Calculated properties

Al3O3N with an amorphous structure, reaction Al-O + HCl → Al-Cl + H-O of one molecule with one Al-O bond, for one 1.7 Å Al–O bond selected for low product energy, attacked Al coordinated by 4 O, leaving O by 2 Al, Al–O–Al angle 166° by r²SCAN+rVV10 (remark: this method missed its lab check on reaction energies; a learned potential made the glass; other bonds change too; the search is unsure in glasses with a metal; the molecule falls apart with no barrier; the attacked bond doesn't fully break) => G(products) − G(reactants) at 25 °C with each gas at 1 bar 0.74 eV, G(products) − G(reactants) at 400 °C with each gas at 1 bar 1.36 eV, G(products) − G(reactants) at 900 °C with each gas at 1 bar 2.16 eV
gas-phase dissociative electron attachment e⁻ + SbCl2(OSiMe3) → SbCl(OSiMe3)⁻ + Cl by r²SCAN-D4//ωB97X-D3(BJ) (remark: not checked against measurements) => reaction threshold energy from thermochemistry at 0 K 2.12 eV
adsorbed layer of F atoms on Ir(100), slab cell with a surface area of 1.19 nm² by optB88-vdW//rev-vdW-DF2 => ΔE_f per adsorbate at 0.8 nm^-2 vs. F2(g), mean -2.75 eV, ΔE_f per adsorbate at 2.5 nm^-2 vs. F2(g), mean -2.79 eV, ΔE_f per adsorbate at 5.0 nm^-2 vs. F2(g), mean -2.77 eV, ΔE_f per adsorbate at 7.6 nm^-2 vs. F2(g), mean -2.71 eV, ΔE_f per adsorbate at 10.1 nm^-2 vs. F2(g), mean -2.62 eV, ΔE_f per adsorbate at 13.4 nm^-2 vs. F2(g), mean -2.53 eV
amorphous In-Zn-O with In:Zn = 2:1, O atom (of a hydroxyl; neighbours In at 2.21 Å (which has 6 O), In at 2.30 Å (5 O), In at 2.37 Å (6 O); H at 0.970 Å; 0.97 Å from the defect) at interstitial H (charge +1; as a hydroxyl; nearest metals In at 2.6 Å, In at 2.6 Å, In at 2.9 Å, In at 3.4 Å and In at 3.5 Å) by HSE06 ΔSCF on r²SCAN geometries (remark: a learned potential made the glass; without the cell's charged background, about 0.2 eV higher per unit of positive charge) => O 1s chemical shift in binding energy, referenced to the average of all O sites in the defect-free film 1.89 eV
amorphous phase of In-Ga-Zn-O with 1:4:1 cation stoichiometry, O atom (bonded to 3 Ga; 3.55 Å from the defect) at an O vacancy holding one H (charge +1; as H on metal; the missing O was bonded to 2 Ga and 1 Zn; nearest metals Ga at 1.7 Å, Ga at 2.2 Å, Zn at 2.7 Å, Ga at 2.9 Å and Ga at 3.5 Å) by DFT-r2SCAN (remark: such values missed their lab check; a learned potential made the glass) => nuclear quadrupole coupling constant C_Q of ¹⁷O 5.91 MHz, asymmetry parameter η of the electric field gradient tensor 0.23
cubic indium arsenide (#216), Au substituting for In, defect conc. 1E20/cm³, zero charge, 2 unpaired e⁻ by PBEsol (partly with r²SCAN force constants) + T-matrix and Boltzmann transport (remark: the same calculation in r2SCAN missed its lab check; leaves out scattering by the defect's spin or reorientation; from a small supercell, whose images affect the defect strongly; the host's gap nearly or wholly closes in this functional) => lattice thermal conductivity at room temperature with a boundary scattering length of 20 nm 2.27 W/m-K, lattice thermal conductivity at room temperature with a boundary scattering length of 100 nm 3.90 W/m-K, lattice thermal conductivity at room temperature with a boundary scattering length of 1000 nm 6.24 W/m-K
(01-12) InF3 surface, reaction In(OH)3* → In vacancy + In(OH)3(g) at a top In atom (originally bonded to 6 F), 1.17 nm² slab cell by ωB97M-V//r²SCAN+rVV10 (remark: not checked against measurements) => etch product desorption energy 5.44 eV
oxidative addition reaction Ru(CH2CHCHCH2)(CO)2 + GeH4 → RuH(CH2CHCHCH2)(GeH3)(CO)2 in the gas phase by ωB97M-V//ωB97X-D3(BJ) (remark: this method missed its lab check on transition metals' reaction enthalpies; a species has a lower, rearranged form) => molar reaction enthalpy Δ_rH at T = 298 K -111.7 kJ/mol, ΔG_r at 1 bar and 100 °C -53.4 kJ/mol, ΔG_r at 1 bar and 200 °C -37.6 kJ/mol, ΔG_r at 1 bar and 300 °C -21.9 kJ/mol, ΔG_r at 1 bar and 400 °C -6.4 kJ/mol
amorphous Ga-Zn-O with Ga:Zn = 2:1, Ga atom (bonded to 5 O; 3.86 Å from the defect) at interstitial H (charge -1; as H on metal; nearest metals Zn at 1.7 Å, Ga at 1.7 Å, Ga at 3.2 Å, Ga at 3.3 Å and Ga at 3.4 Å) by DFT-r2SCAN (remark: not checked against measurements; a learned potential made the glass; usually not the lowest form at this charge; includes a lasting rearrangement of the glass; without the cell's charged background, about 0.2 eV higher per unit of positive charge; with the core hole its sign may differ) => initial-state Ga 1s core-level shift (CLS) from the mean Ga binding energy in the defect-free film 0.45 eV, initial-state contribution to the Ga 1s binding energy shift, referenced to the same atom with no defect present 0.35 eV
reorganized amorphous Si3N4 surface with NH2 and NH terminations after displacement of 0.9 NH2 nm⁻² by Br, 1.16 nm² slab cell by RPBE//r²SCAN+rVV10 (remark: one patch of a glass that a learned potential made; the starting surface has a lower form) => ΔV_vac relative to the unmodified surface, referenced to the bulk-like potential in the slab interior 0.23 eV
the gas-phase protolysis Ga(CH3)(OH)2 + H2O → Ga(OH)3 + CH4 by ωB97X-D3(BJ) => ΔS‡(298 K, 1 bar) relative to separated reactants on the singlet surface -148.6 J/(mol K), zero-point vibrational energy contribution to the enthalpy of activation from separated reactants along the singlet path -4.0 kJ/mol
B4Co2Mo (#71), J ⟂ [010] within the (100) surface plane, single crystal, Fuchs-Sondheimer-type diffuse surfaces with p = 0 by r²SCAN + a Boltzmann size-effect model (remark: not checked against measurements; its bulk resistivity comes from a calculation that missed its lab check) => square-wire resistivity at 295 K and 5 nm linewidth 65.3 μΩ-cm, square-wire resistivity at 295 K and 10 nm linewidth 40.4 μΩ-cm, square-wire resistivity at 295 K and 20 nm linewidth 27.6 μΩ-cm
cubic Y2O3 (Ia-3), Si on Y's site, on the Y site with 6 O neighbours at a mean 2.28 Å, net spin 1 μB at charge 0 and 0 μB at charge -1, in a metastable form at charge 0 by DFT-HSE06 (remark: it has rearranged away from the named sites; one charge is never the lowest (negative U); the host also self-traps holes; such barriers missed their lab check, and real ones can be far lower) => Marcus barrier for hole capture in charge state -1 0.90 eV
amorphous In2O3, In atom (bonded to 5 O; 3.41 Å from the defect) at interstitial H (charge +1; as a hydroxyl; nearest metals In at 2.6 Å, In at 2.6 Å, In at 2.6 Å, In at 2.7 Å and In at 2.8 Å) by DFT-r2SCAN (remark: not checked against measurements; a learned potential made the glass; without the cell's charged background, about 0.2 eV higher per unit of positive charge; with the core hole its sign may differ) => initial-state In 1s core-level shift (CLS) from the mean In binding energy in the defect-free film 0.07 eV, initial-state contribution to the In 1s binding energy shift, referenced to the same atom with no defect present 0.08 eV
TiN (titanium nitride) (#225), Nb substituting for Ti by RPBE on r²SCAN geometries (remark: not checked against measurements) => dissolution energy of Nb with elemental bulk Nb and Ti as reference states 1.46 eV
monoclinic hafnium oxide (#14), oxygen divacancy (v_O–v_O), on O bonded to 4 Hf at 2.20 Å on average and O bonded to 4 Hf at 2.20 Å on average, magnetization 0 μB per cell at charge 0 and 1 μB per cell at charge -1, not the lowest-energy form at charge 0 by DD-r²SCAN (remark: the host also self-traps holes; such values missed their lab check) => vertical transition energy for radiative hole capture, initial charge state -1 4.61 eV, optical ionization energy (vertical) for hole detrapping from charge 0 6.07 eV